r2SCAN meta-GGA run on Sn2Si4C5Ge [Cm], +2.25% shear strain between [010] and [100] finished: calculated direct gap Eg,dir = 0.279 eV
GGA-PBE run on NbPb2ScO6 [Amm2, no. 38], -3% (100) biaxial strain finished: cell volume per atom = 13.8 Å³/atom